IrVTaTi in Pmmm, 193Ir Mössbauer spectroscopy by DFT-r2SCAN → Ir quadrupole splitting 4.73 mm/s, electric field gradient V_zz at Ir 29.9 ×10²¹ V/m², quadrupole asymmetry parameter for iridium 0.41
Zn₆Pd₅Ir in Cmmm, 193Ir Mössbauer spectroscopy by DFT-r2SCAN → Ir quadrupole splitting -0.53 mm/s, electric field gradient V_zz at Ir -3.41 ×10²¹ V/m², quadrupole asymmetry parameter for iridium 0.29
Ir₂MgB₂ in Fddd, 193Ir Mössbauer spectroscopy by DFT-r2SCAN → Ir quadrupole splitting 6.48 mm/s, electric field gradient V_zz at Ir 41.4 ×10²¹ V/m², quadrupole asymmetry parameter for iridium 0.31
AuNi₃La₂Si₄ in P4̄m2, 197Au Mössbauer spectroscopy by DFT-r2SCAN → Au quadrupole splitting -0.82 mm/s, electric field gradient V_zz at Au -7.70 ×10²¹ V/m², quadrupole asymmetry parameter for gold 0.00
Zn₆IrRhBa₂ in R3̄m, 193Ir Mössbauer spectroscopy by DFT-r2SCAN → Ir quadrupole splitting 1.54 mm/s, electric field gradient V_zz at Ir 9.99 ×10²¹ V/m², quadrupole asymmetry parameter for iridium 0.00
CaPd4AuSn2 in R-3m, 197Au Mössbauer spectrum by DFT-r2SCAN → Au quadrupole splitting -0.43 mm/s, electric field gradient V_zz at Au -4.06 ×10²¹ V/m², quadrupole asymmetry parameter for gold 0.00
AuRh₂Ge₄ in R3̄m, 197Au Mössbauer spectroscopy by DFT-r2SCAN → Au quadrupole splitting -2.69 mm/s, electric field gradient V_zz at Au -25.3 ×10²¹ V/m², quadrupole asymmetry parameter for gold 0.00
Au₂La₃O in C2/c, 197Au Mössbauer spectroscopy by DFT-r2SCAN → Au quadrupole splitting 2.14 mm/s, electric field gradient V_zz at Au 18.2 ×10²¹ V/m², quadrupole asymmetry parameter for gold 0.83
AlGaIrRh in P4mm, 193Ir Mössbauer spectroscopy by DFT-r2SCAN → Ir quadrupole splitting -0.41 mm/s, electric field gradient V_zz at Ir -2.65 ×10²¹ V/m², quadrupole asymmetry parameter for iridium 0.00
Ba2Sr3Au2 in C2/m, 197Au Mössbauer spectrum by DFT-r2SCAN → Au quadrupole splitting 1.06 mm/s, electric field gradient V_zz at Au 9.42 ×10²¹ V/m², quadrupole asymmetry parameter for gold 0.62
InAuO₂ in P6₃/mmc, 197Au Mössbauer spectroscopy by DFT-r2SCAN → Au quadrupole splitting -3.01 mm/s, electric field gradient V_zz at Au -28.4 ×10²¹ V/m², quadrupole asymmetry parameter for gold 0.00
In₂AuBa₃ in C2/c, 197Au Mössbauer spectroscopy by DFT-r2SCAN → Au quadrupole splitting -4.13 mm/s, electric field gradient V_zz at Au -38.6 ×10²¹ V/m², quadrupole asymmetry parameter for gold 0.22
LaAuTe in P4/nmm, 197Au Mössbauer spectrum by r²SCAN+rVV10 → Au quadrupole splitting 2.13 mm/s, electric field gradient V_zz at Au 20.1 ×10²¹ V/m², quadrupole asymmetry parameter for gold 0.00
IrCaAs in P2₁3, 193Ir Mössbauer spectroscopy by DFT-r2SCAN → Ir quadrupole splitting 3.41 mm/s, electric field gradient V_zz at Ir 22.1 ×10²¹ V/m², quadrupole asymmetry parameter for iridium 0.00
IrBiF₈ in P2₁/m, 193Ir Mössbauer spectroscopy by r²SCAN+rVV10 → Ir quadrupole splitting 5.19 mm/s, electric field gradient V_zz at Ir 33.7 ×10²¹ V/m², quadrupole asymmetry parameter for iridium 0.03
Y2Ir2Sn in Immm, 193Ir Mössbauer spectrum by DFT-r2SCAN → Ir quadrupole splitting 3.97 mm/s, electric field gradient V_zz at Ir 23.2 ×10²¹ V/m², quadrupole asymmetry parameter for iridium 0.83
IrHfGe in Pnma, 193Ir Mössbauer spectroscopy by DFT-r2SCAN → Ir quadrupole splitting -1.46 mm/s, electric field gradient V_zz at Ir -8.80 ×10²¹ V/m², quadrupole asymmetry parameter for iridium 0.67
InAuTe₂ in Pbcn, 197Au Mössbauer spectroscopy by r²SCAN+rVV10 → Au quadrupole splitting -5.16 mm/s, electric field gradient V_zz at Au -48.5 ×10²¹ V/m², quadrupole asymmetry parameter for gold 0.13
Al₃IrHf₂ in P6₃/mmc, 193Ir Mössbauer spectroscopy by DFT-r2SCAN → Ir quadrupole splitting 1.13 mm/s, electric field gradient V_zz at Ir 7.32 ×10²¹ V/m², quadrupole asymmetry parameter for iridium 0.00
AuPd₃Ca₂As₄ in P4̄m2, 197Au Mössbauer spectroscopy by DFT-r2SCAN → Au quadrupole splitting -0.09 mm/s, electric field gradient V_zz at Au -0.86 ×10²¹ V/m², quadrupole asymmetry parameter for gold 0.00
Rb8Au3Br4Cl in R-3m, 197Au Mössbauer spectrum by r²SCAN+rVV10 → Au quadrupole splitting -0.08 mm/s, electric field gradient V_zz at Au -0.75 ×10²¹ V/m², quadrupole asymmetry parameter for gold 0.51
IrGe₄ in Ccce, 193Ir Mössbauer spectroscopy by DFT-r2SCAN → Ir quadrupole splitting 2.63 mm/s, electric field gradient V_zz at Ir 16.6 ×10²¹ V/m², quadrupole asymmetry parameter for iridium 0.38
YAu2Al5 in Immm, 197Au Mössbauer spectrum by DFT-r2SCAN → Au quadrupole splitting -0.50 mm/s, electric field gradient V_zz at Au -4.52 ×10²¹ V/m², quadrupole asymmetry parameter for gold 0.50
Pt3AuO6 in Cmmm, 197Au Mössbauer spectrum by DFT-r2SCAN → Au quadrupole splitting 2.38 mm/s, electric field gradient V_zz at Au 19.5 ×10²¹ V/m², quadrupole asymmetry parameter for gold 0.98